Simulation summary

compound, space group, case, method, remark, result
PtSc₆Te₂, P31m, "Nᵢ (q = 0) defect, 27-atom supercell", DFT (r2SCAN), -, D(E) averaged from about 0.4 eV below to about 0.4 eV above EF 0.865 states/eV per atom
Fe2AlSi, Pm-3m, -, TM, -, D(E) averaged from about 0.4 eV below to about 0.4 eV above EF 0.848 states/eV per atom
Sn₃Sc₄Mg₂Si, Amm2, -, DFT (PBEsol), -, D(E) averaged from about 0.4 eV below to about 0.4 eV above EF 0.499 states/eV per atom; excess enthalpy over a mechanical mixture of P4/mbm MgSc₂Sn₂ and P4/mbm MgSc₂Si₂ 20.49 meV per atom
AgCu2Al4, R-3m, "Zn substituting for Al (next to 12 Al), 1 in 16", DFT (PBEsol), -, D(E) averaged from about 0.4 eV below to about 0.4 eV above EF 0.279 states/eV per atom
MnNiSTe, R3m, "neutral Mn-on-Te antisite, 28-atom cell", DFT (r2SCAN), doubtful, D(E) averaged from about 0.4 eV below to about 0.4 eV above EF 0.435 states/eV per atom; spin polarization near the Fermi level 46.59 %; total magnetic moment per cell 29.92 Bohr magnetons; maximum spin magnetic moment on a single atom 4.412 Bohr magnetons
Au₂Pd₃Sr, P6/mmm, -, r2SCAN+SOC, -, D(E) averaged from about 0.4 eV below to about 0.4 eV above EF 0.544 states/eV per atom
Zr₃HfP₄, P3m1, "V_P (q = 0) defect (site 4 of 4), 32-atom supercell", DFT (r2SCAN), -, D(E) averaged from about 0.4 eV below to about 0.4 eV above EF 0.390 states/eV per atom
Li2CuAs, P-3m1, "Na substituting for Li, 1 in 36", DFT (PBEsol), -, D(E) averaged from about 0.4 eV below to about 0.4 eV above EF 0.079 states/eV per atom
NiSrGe₂, P2/m, "Ni_Ge (q = 0) defect (site 2 of 3), 32-atom supercell", DFT (PBEsol), -, D(E) averaged from about 0.4 eV below to about 0.4 eV above EF 0.521 states/eV per atom
Al₄Zn₃MgBa₂, P4̄m2, "V_Zn (q = 0) defect (4-fold site), 30-atom supercell", DFT (r2SCAN), -, D(E) averaged from about 0.4 eV below to about 0.4 eV above EF 0.485 states/eV per atom
GaZn₂Ca₃, P3̄m1, -, WC, -, D(E) averaged from about 0.4 eV below to about 0.4 eV above EF 0.557 states/eV per atom
In4GaAlN3As3, Cm, -, BEEF-vdW, -, D(E) averaged from about 0.4 eV below to about 0.4 eV above EF 0.208 states/eV per atom; excess enthalpy over a mechanical mixture of P31m Ga₅AlN₃As₃ and P31m In₅AlN₃As₃ -37.87 meV per atom